1. ferroelectric orthorhombic HfO<sub>2</sub>, In substitutional on Hf (In<sub>Hf</sub>), total spin moment of 2 μB in the +1 charge state and 1 μB in the 0 charge state: DD-r²SCAN (remark: the same atoms are lower as another defect; from an extrapolated curve; such values missed their lab check) lattice relaxation energy in charge state +1, starting from the relaxed structure of charge state 0 1.19 eV, HR factor, q = +1, starting at the q = 0 geometry 37
2. diamond-cubic Ge (Fd-3m), Rh on Ge's site: r²SCAN with HSE06 band edges (remark: an unsure finite-size correction; unreliable, as a larger cell changes the relaxation energy greatly; this method missed its lab check on levels) lattice relaxation energy for hole capture by the -1 charge state 0.24 eV
3. zincblende GaAs (F-43m), vacancy–Be complex (V<sub>As</sub>–Be<sub>Ga</sub>), net spin moment of 1 μB for the +1 charge state and 0 μB for the 0, metastable (not ground-state) structure at +1 and 0: r²SCAN (remark: one charge is never the lowest (negative U); one charge would lose its carrier to a band; from an extrapolated curve; such values missed their lab check) lattice relaxation energy in charge state +1, starting from the relaxed structure of charge state 0 0.60 eV
4. zincblende GeSi (F-43m), Ca substitutional on Ge (Ca<sub>Ge</sub>): r²SCAN with HSE06 band edges (remark: not converged with the cell's size; unreliable, as a larger cell changes the relaxation energy greatly) lattice relaxation energy for hole capture by the -2 charge state 0.26 eV
5. sapphire (Al<sub>2</sub>O<sub>3</sub>), Hg substitutional on Al (Hg<sub>Al</sub>), total spin moment of 1 μB in the -2 charge state and 0 μB in the -3 charge state: HISS (remark: such values missed their lab check) lattice relaxation energy in charge state -2, starting from the relaxed structure of charge state -3 1.51 eV, HR factor, q = -2, starting at the q = -3 geometry 30, effective phonon frequency ħΩ for charge state -2 in the -2/-3 configuration coordinate diagram 42 meV, lattice relaxation energy in charge state -3, starting from the relaxed structure of charge state -2 1.43 eV, HR factor, q = -3, starting at the q = -2 geometry 29, effective phonon frequency ħΩ for charge state -3 in the -2/-3 configuration coordinate diagram 40 meV
6. B4 ZnO, Co substitutional on Zn (Co<sub>Zn</sub>), total spin moment of 4 μB in the +1 charge state and 3 μB in the 0 charge state: HISS (remark: such values missed their lab check) lattice relaxation energy in charge state +1, starting from the relaxed structure of charge state 0 1.00 eV, HR factor, q = +1, starting at the q = 0 geometry 16, effective phonon frequency ħΩ for charge state +1 in the +1/0 configuration coordinate diagram 63 meV, lattice relaxation energy in charge state 0, starting from the relaxed structure of charge state +1 1.01 eV, HR factor, q = 0, starting at the q = +1 geometry 17, effective phonon frequency ħΩ for charge state 0 in the +1/0 configuration coordinate diagram 59 meV
7. hexagonal La2O3 (P-3m1), Cr on La's site, net spin 3 μB at charge 0 and 4 μB at charge -1: r²SCAN (remark: such values missed their lab check) lattice relaxation energy in charge state 0, starting from the relaxed structure of charge state -1 1.60 eV, lattice relaxation energy in charge state -1, starting from the relaxed structure of charge state 0 1.57 eV
8. wurtzite BeO (P63mc), B on Be's site, net spin 1 μB at charge -2 and 0 μB at charge -3, in a metastable form at charge -2: r²SCAN (remark: one charge is never the lowest (negative U); such values missed their lab check) lattice relaxation energy in charge state -2, starting from the relaxed structure of charge state -3 2.39 eV, lattice relaxation energy in charge state -3, starting from the relaxed structure of charge state -2 2.48 eV
9. β-Ga<sub>2</sub>O<sub>3</sub> (C2/m), vacancy–Ti complex (V<sub>O</sub>–Ti<sub>Ga</sub>), CN(Ga site) = 6 O at 2.00 Å on average, CN(O site) = 4 Ga at 2.01 Å on average, total moment 0 μ_B in the +3 charge state and 1 μ_B in the +2 charge state: r²SCAN (remark: one charge is never the lowest (negative U); the pair isn't bound at some charges; such values missed their lab check) lattice relaxation energy in charge state +3, starting from the relaxed structure of charge state +2 0.95 eV, HR factor, q = +3, starting at the q = +2 geometry 18, effective phonon frequency ħΩ for charge state +3 in the +3/+2 configuration coordinate diagram 48 meV, effective phonon frequency ħΩ for charge state +2 in the +3/+2 configuration coordinate diagram 43 meV
10. rutile (TiO<sub>2</sub>), Ru substitutional on Ti (Ru<sub>Ti</sub>), total spin moment of 2 μB in the 0 charge state and 1 μB in the -1 charge state: r²SCAN (remark: depends on the cell's size; such values missed their lab check) lattice relaxation energy in charge state 0, starting from the relaxed structure of charge state -1 0.58 eV, HR factor, q = 0, starting at the q = -1 geometry 11, effective phonon frequency ħΩ for charge state 0 in the 0/-1 configuration coordinate diagram 39 meV, lattice relaxation energy in charge state -1, starting from the relaxed structure of charge state 0 0.54 eV, HR factor, q = -1, starting at the q = 0 geometry 10, effective phonon frequency ħΩ for charge state -1 in the 0/-1 configuration coordinate diagram 37 meV
11. beta-Si<sub>3</sub>N<sub>4</sub>, H–vacancy complex (H<sub>i</sub>–V<sub>Si</sub>), N↑ − N↓ equivalent to 0 μB at q = +1 and 1 μB at q = 0, higher-lying local minimum at q = 0: DD-r²SCAN (remark: the same atoms are lower as another defect; such values missed their lab check) lattice relaxation energy in charge state +1, starting from the relaxed structure of charge state 0 1.52 eV, HR factor, q = +1, starting at the q = 0 geometry 23, effective phonon frequency ħΩ for charge state +1 in the +1/0 configuration coordinate diagram 62 meV, lattice relaxation energy in charge state 0, starting from the relaxed structure of charge state +1 1.38 eV, HR factor, q = 0, starting at the q = +1 geometry 19, effective phonon frequency ħΩ for charge state 0 in the +1/0 configuration coordinate diagram 67 meV
12. cubic Y2O3 (Ia-3), Zr on Y's site, on the Y site with 6 O neighbours at a mean 2.28 Å, net spin 0 μB at charge +1 and 1 μB at charge 0, in a metastable form at charge +1: HISS (remark: such values missed their lab check) lattice relaxation energy in charge state +1, starting from the relaxed structure of charge state 0 1.23 eV, HR factor, q = +1, starting at the q = 0 geometry 23, effective phonon frequency ħΩ for charge state +1 in the +1/0 configuration coordinate diagram 50 meV, effective phonon frequency ħΩ for charge state 0 in the +1/0 configuration coordinate diagram 48 meV
13. α-quartz SiO2 (P3221), Mg on Si's site next to P on Si's site, net spin 0 μB at charge +1 and 1 μB at charge 0, in a metastable form at charge 0: HSE (remark: it has rearranged away from the named sites; a lower electronic state was found; such values missed their lab check) lattice relaxation energy in charge state +1, starting from the relaxed structure of charge state 0 2.35 eV, lattice relaxation energy in charge state 0, starting from the relaxed structure of charge state +1 5.45 eV
14. ZrHfO<sub>4</sub> (Pc), H–Ta complex (H<sub>i</sub>–Ta<sub>Hf</sub>), N↑ − N↓ equivalent to 1 μB at q = -1 and 0 μB at q = -2, higher-lying local minimum at q = -1: HSE (remark: a lower electronic state was found; such values missed their lab check) lattice relaxation energy in charge state -1, starting from the relaxed structure of charge state -2 1.18 eV, HR factor, q = -1, starting at the q = -2 geometry 49, effective phonon frequency ħΩ for charge state -1 in the -1/-2 configuration coordinate diagram 20 meV, lattice relaxation energy in charge state -2, starting from the relaxed structure of charge state -1 1.15 eV, HR factor, q = -2, starting at the q = -1 geometry 40, effective phonon frequency ħΩ for charge state -2 in the -1/-2 configuration coordinate diagram 24 meV
15. c-BAs, Mn substitutional on B (Mn<sub>B</sub>), total spin moment of 3 μB in the +1 charge state and 4 μB in the 0 charge state: HSE (remark: may be a broken-symmetry spin state; such values missed their lab check) lattice relaxation energy in charge state +1, starting from the relaxed structure of charge state 0 0.07 eV, HR factor, q = +1, starting at the q = 0 geometry 3.3, effective phonon frequency ħΩ for charge state +1 in the +1/0 configuration coordinate diagram 20 meV, lattice relaxation energy in charge state 0, starting from the relaxed structure of charge state +1 0.08 eV, HR factor, q = 0, starting at the q = +1 geometry 3.9, effective phonon frequency ħΩ for charge state 0 in the +1/0 configuration coordinate diagram 21 meV
16. wurtzite AlN (P63mc), vacancy of Al next to a vacancy of N, net spin 0 μB at charge 0 and 1 μB at charge -1: DD-r²SCAN (remark: a lower electronic state was found; such values missed their lab check) lattice relaxation energy in charge state 0, starting from the relaxed structure of charge state -1 1.33 eV, HR factor, q = 0, starting at the q = -1 geometry 37, effective phonon frequency ħΩ for charge state 0 in the 0/-1 configuration coordinate diagram 32 meV, lattice relaxation energy in charge state -1, starting from the relaxed structure of charge state 0 1.46 eV, HR factor, q = -1, starting at the q = 0 geometry 37, effective phonon frequency ħΩ for charge state -1 in the 0/-1 configuration coordinate diagram 36 meV
17. Si<sub>2</sub>N<sub>2</sub>O (Cmc2<sub>1</sub>), O on the N site (O<sub>N</sub>), total spin moment of 1 μB in the -2 charge state and 0 μB in the -3 charge state: DD-r²SCAN (remark: one charge is never the lowest (negative U); such values missed their lab check) lattice relaxation energy in charge state -2, starting from the relaxed structure of charge state -3 1.89 eV, lattice relaxation energy in charge state -3, starting from the relaxed structure of charge state -2 1.41 eV
18. wurtzite GaN, Fe at an interstitial site (Fe<sub>i</sub>), total spin moment of 4 μB in the +2 charge state and 3 μB in the +1 charge state: DD-r²SCAN (remark: such values missed their lab check) lattice relaxation energy in charge state +2, starting from the relaxed structure of charge state +1 0.65 eV, HR factor, q = +2, starting at the q = +1 geometry 16, effective phonon frequency ħΩ for charge state +2 in the +2/+1 configuration coordinate diagram 36 meV, lattice relaxation energy in charge state +1, starting from the relaxed structure of charge state +2 0.70 eV, HR factor, q = +1, starting at the q = +2 geometry 17, effective phonon frequency ħΩ for charge state +1 in the +2/+1 configuration coordinate diagram 36 meV
19. baddeleyite (ZrO<sub>2</sub>), Tc substitutional on Zr (Tc<sub>Zr</sub>), N↑ − N↓ equivalent to 2 μB at q = -3 and 1 μB at q = -4, higher-lying local minimum at q = -4: r²SCAN (remark: one charge is never the lowest (negative U); the spin is unsure; one charge would lose its carrier to a band; from an extrapolated curve; such values missed their lab check) lattice relaxation energy in charge state -4, starting from the relaxed structure of charge state -3 1.05 eV, HR factor, q = -4, starting at the q = -3 geometry 34
20. 4H-SiC (P63mc), P on C's site next to interstitial H, on the hexagonal site of C, net spin 0 μB at charge +2 and 1 μB at charge +1, in a metastable form at charge +2: HISS (remark: one charge is never the lowest (negative U); the pair isn't bound at some charges; from an extrapolated curve; such values missed their lab check) lattice relaxation energy in charge state +1, starting from the relaxed structure of charge state +2 3.37 eV
21. bixbyite In<sub>2</sub>O<sub>3</sub>, Cd substitutional on In (Cd<sub>In</sub>), on In bonded to 6 O at 2.19 Å on average, magnetization 2 μB per cell at charge +1 and 1 μB per cell at charge 0: HISS (remark: the same atoms are lower as another defect; such values missed their lab check) lattice relaxation energy in charge state +1, starting from the relaxed structure of charge state 0 1.17 eV, HR factor, q = +1, starting at the q = 0 geometry 41, effective phonon frequency ħΩ for charge state +1 in the +1/0 configuration coordinate diagram 25 meV, lattice relaxation energy in charge state 0, starting from the relaxed structure of charge state +1 0.98 eV, HR factor, q = 0, starting at the q = +1 geometry 32, effective phonon frequency ħΩ for charge state 0 in the +1/0 configuration coordinate diagram 27 meV
22. zircon-type ZrSiO<sub>4</sub>, P substitutional on Si (P<sub>Si</sub>), N↑ − N↓ equivalent to 1 μB at q = -2 and 0 μB at q = -3, higher-lying local minimum at q = -3: HSE (remark: one charge is never the lowest (negative U); such values missed their lab check) lattice relaxation energy in charge state -2, starting from the relaxed structure of charge state -3 1.24 eV, HR factor, q = -2, starting at the q = -3 geometry 28, effective phonon frequency ħΩ for charge state -2 in the -2/-3 configuration coordinate diagram 39 meV, lattice relaxation energy in charge state -3, starting from the relaxed structure of charge state -2 1.12 eV, HR factor, q = -3, starting at the q = -2 geometry 26, effective phonon frequency ħΩ for charge state -3 in the -2/-3 configuration coordinate diagram 36 meV
23. tetragonal rutile SnO<sub>2</sub>, Au substitutional on Sn (Au<sub>Sn</sub>), total spin moment of 0 μB in the +1 charge state and 1 μB in the 0 charge state: HSE (remark: such values missed their lab check) lattice relaxation energy in charge state +1, starting from the relaxed structure of charge state 0 1.14 eV, HR factor, q = +1, starting at the q = 0 geometry 20, effective phonon frequency ħΩ for charge state +1 in the +1/0 configuration coordinate diagram 54 meV, lattice relaxation energy in charge state 0, starting from the relaxed structure of charge state +1 1.16 eV, HR factor, q = 0, starting at the q = +1 geometry 23, effective phonon frequency ħΩ for charge state 0 in the +1/0 configuration coordinate diagram 46 meV
24. BN (F-43m), Mg on B's site, net spin 2 μB at charge +1 and 1 μB at charge 0: DD-r²SCAN (remark: from an extrapolated curve; such values missed their lab check) lattice relaxation energy in charge state +1, starting from the relaxed structure of charge state 0 0.37 eV, HR factor, q = +1, starting at the q = 0 geometry 3.4